ordered In₀.₅Ga₀.₅S [R3m], biaxially strained by -3% in the (0001) plane
functional: LDA
volume: 21.8 Å³ per atom

LaYNi4In2 [P-6m2]
functional: GAM
density of states within about 0.2 eV of the Fermi level: 0.774 states/eV per atom

Cu3Zn [P63/mmc]
functional: PBEsol
resistivity from phonons at 300 K (in the basal plane): 3.406 μΩ cm
resistivity from phonons at 300 K (along c): 2.484 μΩ cm
electron-phonon coupling constant λ: 0.188
electrons' mean free path at 300 K: 26.97 nm

SnPbGe₃Si₃ [Pm]
functional: MACE-MPA-0 (machine-learned potential)
volume: 25.2 Å³ per atom

ordered Sn₀.₂₅Ge₁.₇₅C [P3m1], -0.5% uniaxial strain parallel to [11-20]
functional: r²SCAN
lowest optical phonon at the zone centre (negative if imaginary): 44.68 cm⁻¹

Au₂InAlTe₄ (gold indium aluminum telluride) [I-4]
functional: PET-OMat-S+D3(BJ) (machine-learned potential)
volume: 31.3 Å³ per atom

pyrite-type PtN₂, biaxially strained by +2.4% in the (001) plane
functional: TASK
calculated band gap: 1.03 eV

intermetallic SmIr₂Sn₂ [I4/mmm]
functional: r²SCAN
energy of formation: -0.50 eV per atom